Calculated properties

OH/H-terminated AlN(10-10) (one OH on each surface Al, one H on each surface N), band of the Al-O stretch of OH bonded to Al (mixed with the motion of the slab's own bonds; one mode per cell) at the reacting site after the step O-H* + Hf(NMe2)4 → O-Hf(NMe2)3* + HNMe2, in-plane cell area of 0.9 nm²
functional: PBEsol
remark: not checked against measurements; the product may have lower forms; rough, from few k-points
infrared band strength per cell, summed over the two in-plane axes: 2.2 km/mol

hydrogen-terminated Si0.5Ge0.5(100) (2×1 reconstruction, one hydrogen atom at each end of every dimer), band of the bend of GeH bonded to three Si (2 modes per cell) at the reacting site after the step Si-H* + MoO2Cl2 → Si-MoO2Cl* + HCl, in-plane cell area of 1.2 nm²
functional: PBEsol
remark: not checked against measurements; one random arrangement of the alloy; the product may have lower forms
absolute IR intensity A per cell (E-field perpendicular to the surface): 0.0 km/mol

OH-covered monoclinic HfO2(-111) (2.3 terminal OH nm⁻², 2.3 bridging OH nm⁻²), band of the bend of OH bonded to two Hf (the 2nd highest in wavenumber of 5 such; one mode per cell) at the reacting site before the step O-H* + RuCp2 → O-Ru(C5H5)* + CpH, in-plane cell area of 1.3 nm²
functional: rev-vdW-DF2
remark: not checked against measurements
absolute IR intensity A per cell (E-field perpendicular to the surface): 30 km/mol

Ru(0001) covered by a quarter monolayer of hcp-hollow O in a (2×2) structure, band of the C-C stretch of CH bonded to two C and Pt (mixed with the bend of CH bonded to two C and Pt; the 2nd highest in wavenumber of 4 such; one mode per cell) at the reacting site after the step Pt(MeCp)Me3 → C9H15Pt* + H* (Pt(MeCp)Me3 dissociates at a C-H bond of the ring's methyl), in-plane cell area of 1.0 nm²
functional: r²SCAN+rVV10
remark: not checked against measurements; the product may have lower forms
absolute IR intensity A per cell (E-field perpendicular to the surface): 4.9 km/mol

pristine Mo(110), band of the twist of CH2 bonded to two Mo and N (one mode per cell) at the reacting site after the step NMe2* → MeN=CH2* + H* (earlier: NMe2 is adsorbed alone), in-plane cell area of 1.1 nm²
functional: r²SCAN+rVV10
remark: not checked against measurements; the product may have lower forms
absolute IR intensity A per cell (E-field perpendicular to the surface): 3.1 km/mol

amorphous InGaZnO4 surface model (OH coverage = 6.9 nm⁻²), band of the bend of OH bonded to Ga (mixed with the bend of OH bonded to two Zn; the lower in wavenumber of 2 such; one mode per cell) at the reacting site before the step O-H* + O-AlCl2* → (O)2AlCl* + HCl (earlier: AlCl3 monomer binds at O-H and loses Cl as HCl), in-plane cell area of 1.2 nm²
functional: rev-vdW-DF2
remark: not checked against measurements; one small patch, and a learned potential made the glass; other bonds also changed, which the equation doesn't show
absolute IR intensity A per cell (E-field perpendicular to the surface): 0.2 km/mol

β-phase Si3N4 (0001) surface with areal densities of 6.0 NH2/nm² and 6.0 NH/nm², band of the bend of NH bonded to two Si (the 4th highest in wavenumber of 4 such; one mode per cell) at the reacting site after the step N-H* + SiCl4 → N-SiCl3* + HCl, in-plane cell area of 1.5 nm²
functional: PBEsol
remark: not checked against measurements; the product may have lower forms
absolute IR intensity A per cell (E-field perpendicular to the surface): 4.6 km/mol

pristine Rh(111), band of the antisymmetric C-H stretch of CH2 bonded to C and Zn (mixed with the antisymmetric C-H stretch of CH3 bonded to C; one mode per cell) at the reacting site after the step ZnEt2 → ZnEt* + Et*, in-plane cell area of 1.0 nm²
functional: rev-vdW-DF2
remark: not checked against measurements; the product may have lower forms
absolute IR intensity A per cell (E-field perpendicular to the surface): 0.2 km/mol

dimerized Ge(100) slab (2×1 reconstruction, one terminal H per dimer atom), band of the N-C stretch of CH3 bonded to N (mixed with the C-C stretch of CH3 bonded to C; rock of CH3 bonded to C; one mode per cell) at the reacting site after the step Ge-H* + Hf(NEtMe)4 → Ge-NEtMe* + HfH(NEtMe)3, in-plane cell area of 1.3 nm²
functional: rev-vdW-DF2
remark: not checked against measurements; the product may have lower forms
absolute IR intensity A per cell (E-field perpendicular to the surface): 9.9 km/mol

bare Ir(111), band of the C-H stretch of CH bonded to two C and Co (5 modes per cell) at the reacting site after the step CoCp(CO)2 → Co(C5H5)(CO)* + CO*, 1.0 nm² cell
functional: rev-vdW-DF2
remark: not checked against measurements; the product may have lower forms
absolute IR intensity A per cell (E-field perpendicular to the surface): 0.2 km/mol

α-cristobalite SiO2(101) surface with 4.9 single silanol groups per nm², band of the bend of OH bonded to Ta (mixed with the antisymmetric Ta-O stretch of OH bonded to Ta; the 3rd highest in wavenumber of 3 such; one mode per cell) at the reacting site before the step Ta-O-H* + HfCl4 → Ta-O-HfCl3* + HCl (earlier: TaCl5 binds at O-H and loses Cl as HCl, then H2O replaces the grafted group's Cl with OH, releasing HCl (four times)), in-plane cell area of 1.6 nm²
functional: PBEsol
remark: not checked against measurements; rough, from few k-points
infrared band strength per cell, summed over the two in-plane axes: 79 km/mol

dimerized Si(100) slab (2×1 reconstruction, one terminal H per dimer atom), band of the rock of CH3 bonded to Si (the 3rd highest in wavenumber of 3 such; one mode per cell) at the reacting site after the step Si-H* + SiMe3(NMe2) → Si-SiMe3* + HNMe2, in-plane cell area of 1.2 nm²
functional: r²SCAN+rVV10
remark: not checked against measurements; the product may have lower forms
absolute IR intensity A per cell (E-field perpendicular to the surface): 0.0 km/mol

pristine W(110), band of the Mo-Cl stretch of Cl bonded to Mo and W (mixed with the Mo-Cl stretch of Cl bonded to Mo and two W; one mode per cell) at the reacting site before the step MoCl3* → MoCl2* + Cl* (earlier: MoCl5 dissociates at its bond to Cl, then the fragment gives Cl to the face), in-plane cell area of 1.1 nm²
functional: rev-vdW-DF2
remark: not checked against measurements; one Cl had left the Mo atom beforehand, which the equation doesn't show
absolute IR intensity A per cell (E-field perpendicular to the surface): 0.2 km/mol

hydroxylated hexagonal La2O3(0001), with 10.0 OH per nm², band of the La-O stretch of O bonded to Hf and three La (mixed with the La-O stretch of OH bonded to three La; the lower in wavenumber of 2 such; one mode per cell) at the reacting site after the step O-H* + O-HfCl3* → (O)2HfCl2* + HCl (earlier: HfCl4 binds at O-H and loses Cl as HCl), 1.2 nm² cell
functional: r²SCAN+rVV10
remark: not checked against measurements; one of several forms of this termination; the product may have lower forms; less sure, as it couples to atoms that were held
absolute IR intensity A per cell (E-field perpendicular to the surface): 0.8 km/mol